DFT results

r²SCAN+rVV10 predicts that hexagonal TlAs₄O₆(N₃) (space group P6/mmm) has a theoretical density of 4.73 g cm⁻³, an energy above the convex hull of competing phases of 114 meV/atom and an atomization energy per atom of 4.14 eV/atom.
r²SCAN+D3 gives BaN2 (space group P42/mnm) a theoretical density of 4.66 g cm⁻³, an energy above the convex hull of competing phases of 78 meV/atom and a density of states at the Fermi level of 0.49 per eV per atom.